At the HSE06 level, the (100) surface of Cu2SnS3 (Cmc21) (11.4 Å film) shows a calculated energy band gap of 1.26 eV.
According to PBEsol, Al substituting for Si in orthorhombic Cu2SSe2Si (Cmc21) (1 in 6) has a calculated maximum gap around the Fermi energy of 0.696 eV and a calculated energy of the lowest unoccupied state relative to the highest occupied state of 0.000 eV.
Measurements on Mn3Ge (D0_22, I4/mmm) find a saturation moment per atom of 0.23 μB (298 K, composition Mn3.4Ge). At the SOGGA11 level, Mn3Ge (R-3m) shows a total magnetic moment per atom of 1.31 μB per atom.
According to r2SCAN+D4, Sb substituting for Se in tetragonal Se4Sr5Te (I4/m) (1 in 16) has a substitutional energy of 3.52 eV.
According to r2SCAN, a neutral Sn vacancy in CdSnBi2 (I-42d) (32-atom cell, from the pure elements) has a formation energy of 1.58 eV.
According to vdW-DF-cx, La2AgSi3 (P-6m2) has an electronic DOS in a window of about ±0.4 eV centered on the Fermi energy of 0.562 states/eV per atom.
At the r2SCAN level, Zn substituting for In (site 1 of 3) in hexagonal Ag2In (P-6m2) (1 in 16) shows a substitutional energy of -0.07 eV.
At the MACE-MPA-0 (machine-learned potential) level, tetragonal Hf4N4Nb3Ta (I4mm) shows a S-wave velocity of the polycrystalline material of 2.822 km/s and an elastic Debye temperature θD of 391.3 K.
At the HSE06 level, the (11-20) surface of hexagonal Cu2Nb (P6/mmm) (10.6 Å film) (remark: doubtful) shows a work function φ of 4.56 eV.
At the HSE06 level, the (110) surface of cubic Au2ScZn (Fm-3m) (4.6 Å film) (remark: doubtful) shows a work function φ of 4.09 eV.
At the PBEsol level, a (11-20)-oriented film of AlCoCu2 (about 8 Å thick, with Ti for the outermost Al) shows an average nearest-neighbor distance of 2.341 angstrom, a thickness between the outermost atoms of 7.035 angstrom and a dNN between a substituted site and the rest of the film of 2.094 angstrom.
At the LDA level, the (010) surface of monoclinic Pb3Se4Sn (C2/m) (4.3 Å film) shows a calculated energy band gap of 1.27 eV.
According to r2SCAN+rVV10, rhombohedral Cl6LaNa3 (R-3) has an E_form of -2.37 eV/atom.
At the HSE12 level, trigonal Ga3N2P (P3m1) shows a calculated energy band gap of 0.00 eV.
According to r2SCAN+SOC, Ca3RhCu (Pmmn) has a calculated energy band gap of 0.00 eV.
At the PET-OMat-S (machine-learned potential) level, monoclinic C6NbTi5 (C2/m) shows a cell volume per atom of 10.4 A^3/atom.
At the r2SCAN+rVV10 level, the (100) surface of tetragonal Ag4CaZn2 (I4/mmm) (10.4 Å film) shows a work function φ of 4.06 eV.
According to r2SCAN, the (11-20) surface of trigonal BeCdHgS3 (P3m1) (5.8 Å film) has a valence band maximum below the vacuum level of 6.14 eV.
According to r2SCAN+D4, a neutral Au antisite on the Se site in tetragonal AuCs5O2Se (P4/mmm) (36-atom cell, from the pure elements) (remark: doubtful: it includes the strain energy of another functional's geometry) has a formation energy of 3.40 eV.
According to MACE-MPA-0 (machine-learned potential), a neutral missing Te atom (site 1 of 4) in monoclinic Cd4SeTe4Zn (Cm) (30-atom cell, from the pure elements) has a formation energy of 2.55 eV.
At the PBEsol level, rhombohedral Ac4Cl16Cs3K (R-3m) shows an E_form of -2.33 eV/atom.
According to r2SCAN, cubic PtSbTe (P213) has an electronic DOS in a window of about ±0.4 eV centered on the Fermi energy of 0.440 states/eV per atom.
According to r2SCAN, the (100) surface of tetragonal ScSnSr (P4/nmm) (9.5 Å film) has an E_vac − E_CBM of 2.95 eV.
According to r2SCAN, Bi substituting for Ge in orthorhombic Cu2GeS3 (Imm2) (1 in 5) has an electronic DOS in a window of about ±0.4 eV centered on the Fermi energy of 0.298 states/eV per atom.
At the DD-PBE0 level, S substituting for O (site 1 of 4) in trigonal CaO8Zn7 (P3m1) (12.5% S) shows a calculated maximum gap around the Fermi energy of 2.799 eV and a calculated energy of the lowest unoccupied state relative to the highest occupied state of 2.799 eV.
According to HSE06, a neutral Rh antisite on the Mg site in hexagonal GaMg2Rh (P63/mmc) (32-atom cell, from the pure elements) (remark: doubtful: it includes the strain energy of another functional's geometry) has a formation energy of -0.93 eV.
At the r2SCAN level, Ge substituting for C in rock salt CTa (Fm-3m) (1 in 27) shows a substitutional energy of 4.39 eV.
At the r2SCAN level, a neutral Se antisite on the Te site in trigonal Se2TeZn3 (P3m1) (24-atom cell, from the pure elements) shows a formation energy of -0.66 eV.
According to rMS-RPBEl, Br substituting for Se (6-fold site) in rhombohedral Sb2Se2Te (R3m) (1 in 14) (remark: doubtful: it includes the strain energy of another functional's geometry) has a substitutional energy of 0.42 eV.
At the vdW-DF3-opt2 level, Au substituting for Ag in cubic AgBiSn (F-43m) (12.5% Au) shows an electronic DOS in a window of about ±0.4 eV centered on the Fermi energy of 0.413 states/eV per atom.
At the r2SCAN level, a (001)-oriented film of AgS2Y (about 12 Å thick (on the ordered crystal's own axes)) shows an E_vac − E_CBM of 3.42 eV.
At the PET-OMAD-S (machine-learned potential) level, Cd substituting for Pb in trigonal Ba3O9Pb2Sc (P-3m1) (1 in 4) shows a substitutional energy of 2.50 eV.